Calculated properties

Within RPBE ΔSCF on r²SCAN+rVV10 geometries, a surface W atom (bonded to 10 W, and to F and Mo of the adsorbate; level with the adsorbate-free surface's top heavy atom; one of 2 alike) beside the adsorbed product of the step MoF6 → MoF5* + F* on bare (110)-oriented tungsten surface (coverage 0.88 per nm²) (remark: its lab check passed, but had no case like this; the product may have lower forms) is found to have a binding energy of the W 4f7/2 photoemission line (zero at the Fermi level, calibrated using one measured line) of 31.26 eV and an EB(W 4f7/2) − EB(substrate W 4f7/2) of -0.14 eV.